Computed values

YUO4 (space group P4/mmm, #123), +2.4% biaxial strain in (001), no Poisson relaxation; PBEsol+U+SOC (remark: doubtful); density of states within about 0.2 eV of the Fermi energy: 0.203 states/eV per atom
ZnCd4S4Se (space group P1), -1.5% uniaxial strain along [010], other dimensions held; HSE; average distance from each atom to its closest neighbor: 2.451 Å; shortest S–neighbor distance in the first coordination shell: 2.344 Å; longest center-to-vertex distance in the S coordination polyhedron: 2.545 Å